non-crystalline In-Zn oxide of metal composition In:Zn = 1:3, O atom (bonded to 2 In and 2 Zn; 3.25 Å from the defect) at an O vacancy (charge 0; the missing O was bonded to 2 In and 2 Zn; nearest metals Zn at 1.6 Å, In at 2.0 Å, Zn at 2.2 Å, In at 2.6 Å and Zn at 2.7 Å) by LAK on r2SCAN geometries (remark: such values missed their lab check; a learned potential made the glass; it may ionize in a larger cell) => oxygen-17 quadrupolar coupling C_Q 2.98 MHz
EtSH adsorbed on bare β-Ga2O3(010), coverage 0.73 per nm², reacted: split into C2H5S (on Ga) and H (on O), 1 S-H bond opened by HSE06-D3//r2SCAN+rVV10 (remark: not checked against measurements; the surface is metastable, as it has a lower form; other products may be lower) => reactive adsorption energy E_ads vs. gas-phase adsorbate (more negative = stronger binding) -3.06 eV
polar o-phase (Pca21) ZrO2 (001) film with 6 layers of metal ions and vacuum on both sides, 2 × (2 F in place of one O) on each side of the 27 Å² cell, polar c-axis, sides named by the as-cut polarization direction by one-shot HSE06 on r2SCAN+rVV10 orbitals and geometries (remark: not checked against measurements) => polymorph energy of the bulk from which the slab was cut, measured from the monoclinic (P21/c) bulk 62.4 meV per cation
wurtzite Al0.75Sc0.25N alloyed with Y at 8.33% of the cation sites, (0001) layer biaxially strained by +1%, one quasi-random Al32Sc12Y4N48 structure, one polar domain by r2SCAN+rVV10 (remark: this method missed its lab check) => d33,f along the film normal 12.81 pm/V
substitutional copper on an tungsten site in a-W2C, avg. over sites by DFT (r2SCAN) (remark: a learned potential made the glass) => Bader charge of Cu 0.12 e, V_B(Cu) 11.3 Å3, magnetic moment of Cu 0.0 Bohr magnetons, shortest Cu–X distance (X = any atom) 2.10 Å
an isolated pair of neutral Cr and Ga atoms, lowest electronic state found, relative to the separate atoms by scalar-relativistic ωB97M-V (remark: not checked against measurements) => interaction potential at an internuclear distance of 2 Å 0.699 eV, interaction potential at an internuclear distance of 2.2 Å -0.510 eV, interaction potential at an internuclear distance of 2.4 Å -1.019 eV
a shorted capacitor of polar (Pca21) Hf0.5Zr0.5O2 (001) between Ta-ended TaN(111) electrodes, 8 cation planes thick, ordered alloy, rock-salt TaN strained to fit the film, abrupt single-domain model, polarization counted from cubic fluorite, polarized from bottom to top, with one O moved from the film's outermost layer into the electrode at the top interface, one per 79 Å², neutral cell, planes counted from the interface that the polarization points away from by r2SCAN+rVV10 (remark: not checked against measurements; an electrode reconstructed; the vacancy moved or changed its form; the defect is spread over several sites) => energy shift of the bands in cation layer 1 upon defect formation (E_F set to zero) 0.00 eV, energy shift of the bands in cation layer 2 upon defect formation (E_F set to zero) -0.03 eV, energy shift of the bands in cation layer 3 upon defect formation (E_F set to zero) -0.06 eV, energy shift of the bands in cation layer 4 upon defect formation (E_F set to zero) -0.09 eV, energy shift of the bands in cation layer 5 upon defect formation (E_F set to zero) -0.11 eV, energy shift of the bands in cation layer 6 upon defect formation (E_F set to zero) -0.13 eV
non-crystalline InGaZnO4 formed by cooling at 3 kelvin per picosecond, O atom (bonded to 2 In and 2 Zn; 2.64 Å from the defect) at an O vacancy holding one H (charge -1; as H on metal; the missing O was bonded to 3 In; nearest metals In at 1.6 Å, In at 2.1 Å, In at 2.2 Å, Ga at 2.9 Å and Ga at 3.5 Å) by DFT (r2SCAN) (remark: such values missed their lab check; a learned potential made the glass; metals trap two of the electrons, and in HSE06 such forms are almost never as stable as charge +1) => oxygen-17 quadrupolar coupling C_Q 1.52 MHz, η_Q 0.51
molecular O2 interstitial defect in amorphous InGaO (In/Ga = 1/1), Fermi level at the CBM, referenced to gas-phase O2 by HISS (remark: a learned potential made the glass; not checked against measurements, and a related check on crystals missed; without dispersion) => formation energy SD over void-adjacent sites (net charge 0) 0.44 eV, formation energy SD over void-adjacent sites (net charge -1) 0.27 eV, formation energy SD over void-adjacent sites (net charge -2) 0.62 eV
Sn_Ti at the 180° (100) domain wall in tetragonal BaTiO3, a and b fixed to the SrTiO3 lattice, q = 0, defect site (0.5, 0.5, 0.5) in the paraelectric reference cell, 65 Å² of wall per defect, wall kept planar as it moves by LDA on r2SCAN+rVV10 geometries (remark: not checked against measurements; the defect partly reverses its neighbours; may not be converged with the cell's length) => activation energy of the single wall step that crosses the defect, taken in the easier direction 0.183 eV, domain-wall step barrier through the defect, harder direction 0.183 eV, overall DW propagation barrier across the defect site (easier direction) 0.386 eV, overall barrier to wall passage through the defect, higher-barrier direction 0.387 eV
hafnium zirconium oxide HfZrO4 (Pc), aluminum substitutional on hafnium neighboring an interstitial hydrogen atom, polar orthorhombic phase, Hf and Zr in alternate (001) planes, charge 0, C1 symmetry, atom: the defect's Al, with 6 O and 1 H as neighbours by DFT (r2SCAN) => largest principal self-force constant with all other atoms frozen 18.3 eV/Å², intermediate principal value of the onsite force-constant tensor Φ_ii (all other atoms clamped) 14.0 eV/Å², on-site IFC (softest axis, other atoms fixed) 12.5 eV/Å²
LaNi2Sn2 intermetallic (I4/mmm), structure optimized with r2SCAN by r2SCAN+SOC + Boltzmann transport with a constant mean free path (remark: the same calculation in r2SCAN missed its lab check) => ordinary Hall coefficient for B ∥ a and ω_cτ ≪ 1 at 295 K (R_H < 0 for electrons) 2.42 ×10⁻¹⁰ m³/C, ordinary weak-field Hall coefficient at 295 K with the field along the c axis (negative for electron-like carriers) -0.093 ×10⁻¹⁰ m³/C, directionally averaged low-field Hall coefficient R_0 at T = 295 K 1.58 ×10⁻¹⁰ m³/C
aluminum and tungsten co-doped ZrO2, monoclinic P21/c polymorph, 6.25% and 3.12% of cation sites respectively, no applied stress, one SQS realization with cell contents Zr29Al2WO64 by DFT (LDA) => average clamped static dielectric constant 19.8, lowest principal static κ at fixed strain 16.3, intermediate principal clamped static permittivity ε^S 20.6, largest eigenvalue of the static dielectric tensor at fixed strain 22.5
wurtzite GaN (P63mc), interstitial Al, charge +3 by DFT (r2SCAN) => Al–Ga distance (4th to 6th nearest Ga atoms) 2.56 Å, k_stretch(Al–Ga) for the 4th–6th nearest Ga 6.2 eV/Å²
splitting of surface-bound SiCl3N(CH3)2 into surface-bound SiCl2N(CH3)2 and one chlorine adatom on the silicon/titanium-terminated (131) face of C54 TiSi2 (a-axis shortest, c-axis longest) by r2SCAN+rVV10//rev-vdW-DF2 (remark: not checked against measurements) => ΔE_r (each adsorbed species calculated separately) -2.08 eV
baddeleyite-type HfO2, interstitial tantalum atom, charge 0, spin 1/2, about C1 symmetry, nucleus: Ta with 6 O at 2.07 to 2.35 Å and 3 Hf at 2.60 to 2.83 Å, part of the defect and with the most spin by DD-PBE0 on HSE06 geometries => spin density integrated over the atom's Voronoi cell 0.366 electrons
a-In–Ga–Zn–O with cation ratio In:Ga:Zn = 5:1:3, O atom (bonded to 3 In and 1 Zn; 3.91 Å from the defect) at interstitial H (charge +1; as a hydroxyl; nearest metals In at 2.5 Å, In at 2.5 Å, In at 3.0 Å, In at 3.0 Å and In at 3.0 Å) by LAK on r2SCAN geometries (remark: such values missed their lab check; a learned potential made the glass) => oxygen-17 quadrupolar coupling C_Q 1.19 MHz
gas-phase reaction WCl5 + SiH4 → WHCl4 + SiH3Cl by PBE0-D3(BJ) (remark: spin-orbit coupling is treated only roughly) => magnitude of the imaginary frequency at the transition state 186 cm^-1, Si···H separation in the TS structure for the bond undergoing scission 1.727 Å, W···Cl separation in the TS structure for the bond undergoing scission 2.484 Å, length of the incipient W-H bond at the first-order saddle point 1.785 Å, length of the incipient Cl-Si bond at the first-order saddle point 2.374 Å
a-In–Ga–Zn–O with cation ratio In:Ga:Zn = 1:1:4, In atom (neighbours O at 2.02, 2.12, 2.14, 2.17 and 2.26 Å; nearest metal Zn at 3.02 Å), quenched, defect-free, sample ID 2 by DFT (r2SCAN) (remark: not checked against measurements; a learned potential made the glass) => initial-state In 1s core-level shift (CLS) from the mean In binding energy in the defect-free film -0.24 eV
tetragonal polymorph of HfO2 (P42/nmc) with 6.25% of its cation sites taken by Al and 6.25% by P, no applied stress, one SQS realization with cell contents Hf28Al2P2O64 by hybrid DFT (HSE06) (remark: not checked against measurements; the tetragonal cell is distorted, and is tetragonal only on average) => shortest cell edge in the pseudocubic setting 5.028 Å, intermediate axis length of the pseudocubic unit cell 5.059 Å, longest pseudocubic lattice constant 5.197 Å
gaseous GaCl(OEt), name: chloro(ethoxo)gallium by binary-encounter-Bethe (BEB) theory on Hartree-Fock orbitals with an ωB97M-V threshold (remark: not checked against measurements) => total ionization cross section at an incident electron energy of 10 eV 0.123 Å², total ionization cross section at an incident electron energy of 12 eV 0.318 Å², total ionization cross section at an incident electron energy of 15 eV 1.47 Å², total ionization cross section at an incident electron energy of 20 eV 4.17 Å², total ionization cross section at an incident electron energy of 30 eV 8.12 Å², total ionization cross section at an incident electron energy of 50 eV 11.6 Å²
β-Si3N4(0001) slab carrying 6.0 OH and 6.0 NH surface groups per nm², reaction O-H* + HfI4 → O-HfI3* + HI, in-plane cell area 1.50 nm², pressure of the gas 10 Pa by transition-state theory on rev-vdW-DF2//r2SCAN+rVV10 (remark: this method missed its lab check on sticking probabilities; a lower path may exist; the slab has a lower form) => log10 of the reverse rate constant in s⁻¹ at 250 °C 3.5, log10 of the probability of reaction per gas-surface collision at 250 °C -6.8
crystalline AlF3 (R-3c), etch reaction AlF3(s) + THF(g) → AlF3(THF)(g) by r2SCAN+rVV10 => overall ΔE per removed atom 1.62 eV
reaction Rh(EtCp)* + O* → Rh* + cyclo[C(CH2CH3)(O)CHCHCHCH]* on Rh(111) by optB88-vdW//rev-vdW-DF2 (remark: the same calculation in rev-vdW-DF2 missed its lab check; the saddle is only one stage's, and another may be higher; a much lower path may exist; DFT didn't follow the whole path) => barrier height from the separately adsorbed reactants 1.82 eV
solid Y2(C2H12B2N)6 (C2H12B2N has SMILES [BH3-][N+]([BH3-])(C)C), molecular crystal, space group Pna21, 4 formula units per primitive cell by rev-vdW-DF2 => d_avg(Y–B) 2.725 Å, shortest intermolecular d(C···H) 2.66 Å, shortest intermolecular d(H···H) 2.13 Å, shortest intermolecular d(B···H) 2.95 Å
the gas-phase reaction La(guan)3 → La(guan)2 + guan, guan: N,N'-diisopropyl-2-dimethylamidoguanidinato by PBE0-D3(BJ) (remark: not checked against measurements; the functionals disagree widely) => bond-breaking enthalpy at 298 K 462.0 kJ mol⁻¹, entropy of reaction at 298 K and 1 bar 240 J/(mol K)
bilayer of α-In2Se3-type Ga2Se3 (fourfold side down) in AbBcA BcCaB stacking, stacking sequence read from the bottom up, capital letters denote anions by r2SCAN+rVV10 (remark: rough, as the fitted sliding curve is poor) => rigid-layer shear mode frequency 12.9 cm^-1
reactant complex (RC) for MoOF4 + Si(OSiH3)3 → MoOF3 + SiF(OSiH3)3 in the gas phase, doublet; second reactant: a molecular model of an E′ centre, which is a threefold Si with an unpaired electron; surface modeled: silica by ωB97X-D3(BJ) => Mo–F distance (bond broken in the reaction) 1.85 Å, Mayer bond order of the Mo–F bond broken in the reaction 0.88, Si-F internuclear distance for the bond formed in going from reactants to products 2.94 Å, bond order (Mayer) of the Si–F bond formed on going from reactants to products 0.02
Pt in place of one Al atom 2.2 Å below the Al/Ir-terminated IrAl(110) surface by BEEF-vdW on rescaled rev-vdW-DF2 geometries (remark: the same calculation in rev-vdW-DF2 missed its lab check on pure metals) => substitution energy of Pt for Al relative to bulk Pt and bulk Al 3.10 eV, segregation energy ΔE_seg referenced to a like site 4.4 Å beneath the surface (negative values favour this site) -0.29 eV
Pca21-phase ZrO2 doped with 6.25% Gd and 3.12% Si (cation-site basis) and containing 1.56% compensating O vacancies (O-site basis), no applied stress, one SQS realization with cell contents Zr29Gd2SiO63 by DFT (r2SCAN) => average clamped static dielectric constant 28.0, static dielectric constant along the long a axis at fixed strain 22.1, static relative permittivity ε_r along the b axis at constant strain 29.0, ε_33^S (static, polar axis c) 33.0
the aqueous equilibrium [Cd(OH)2(H2O)3] ⇌ [Cd(OH)3(H2O)]⁻ + H2O + H⁺ by LC-ωPBE-D3(BJ)/SMD//B3LYP-D4 with no outer waters and a literature proton hydration energy (remark: the same calculation in ωB97M-V/SMD missed its lab check; the method's mean absolute error on like measurements is 4.1 log units) => acid dissociation exponent at 25 °C 14.6
gas-phase ligand exchange Al(CH3CH(CH3)O)(CH3)2 + Zn(C2H5)2 → Al(CH3CH(CH3)O)(C2H5)(CH3) + Zn(C2H5)(CH3) by collision-limit rate theory on CCSD(T)//ωB97X-D3(BJ) (remark: not checked against measurements; no saddle was found, and the real rate may be far lower) => base-10 logarithm of an upper limit to the limiting high-pressure rate constant k_∞ in cm³ molecule⁻¹ s⁻¹ at 100 °C -9.9, base-10 logarithm of an upper limit to the limiting high-pressure rate constant k_∞ in cm³ molecule⁻¹ s⁻¹ at 200 °C -9.8, base-10 logarithm of an upper limit to the limiting high-pressure rate constant k_∞ in cm³ molecule⁻¹ s⁻¹ at 300 °C -9.8, base-10 logarithm of an upper limit to the limiting high-pressure rate constant k_∞ in cm³ molecule⁻¹ s⁻¹ at 400 °C -9.8